First-principles data

Within r2SCAN, WAl2 in Immm is found to have an atomic volume of 15.1 Å^3/atom.

Al₂O₆W in P4₂/mnm, #136 was studied in r2SCAN, where its volumetric mass density equals 6.40 g/cm³, its formation energy ΔEcp relative to the most competing phases equals 13 meV/atom and its cohesion energy equals 6.43 eV per atom.

Al₃FeO₈Zn₂ in R3̄m, #166 was studied in r2SCAN+U, where its Wulff shape elongation equals 1.01, its ECS flatness equals 1, its weighted surface energy of the Wulff shape equals 1.50 J m-2 and its nanoparticle formation energy (size 5 nm) equals -2.522 eV per atom.

Within r2SCAN+rVV10, N₅Sc₄Zr in Immm, #71 is found to have an E_f of -2.25 eV per atom.

Within r2SCAN, CPt₃₂Tc₈ in R3̄m, #166 (without spin polarization) is found to have an atomic volume of 14.8 Å^3/atom.

A (101̄2)-oriented surface of O₆Pt₂Th in P3̄1m, #162 was studied in r2SCAN (remark: may be polar), where its γ_surf equals 1.62 J m-2.

Within r2SCAN, Ba₃Ga₂O₁₂Sb₂Sr in P6₃mc, #186 is found to have an atomic volume of 13.2 Å^3/atom.

IrO₄P in Cmcm, #63 was studied in r2SCAN, where its E_f equals -1.57 eV per atom.

C₈Ga₃HgSnTa₁₂ in P3m1, #156 was studied in r2SCAN, where its bulk modulus B0 equals 214 GPa.

Hf₄InS₈ in R3̄m, #166 was studied in r2SCAN, where its volumetric mass density equals 5.79 g/cm³, its formation energy ΔEcp relative to the most competing phases equals 17 meV/atom, its cohesion energy equals 5.61 eV per atom and its DOS at EF equals 0.22 per eV per atom.

Within HSE06, Hf₂S₆Ti in P3̄m1, #164 is found to have a calculated minimum direct band gap of 1.41 eV and a calculated band gap with SOC of 1.30 eV.

Within r2SCAN, Ir2SnAs4Te in Pnnm is found to have an E_f of -0.36 eV per atom.

A neutral N vacancy in Be3AsN in Pm-3m (N-rich) was studied in r2SCAN, where its formation energy equals 3.45 eV.

F₂Hf₈O₁₅ in P1̄, #2 was studied in r2SCAN, where its E_f equals -3.81 eV per atom.

V4Cr2Tc3 in P-3m1 was studied in r2SCAN, where its largest atom-resolved magnetic moment equals 2.02 μB, its μ_0M_s equals 0.00 T, its absolute spin polarisation at the Fermi level equals 0.00 % and its energy gain of the FM state over the most stable alternative spin configuration equals -38.2 meV per magnetic atom.

Within PBE0, Ba₂₃CuO₃₀Sr₆ in P1, #1 is found to have a calculated energy gap of 3.26 eV.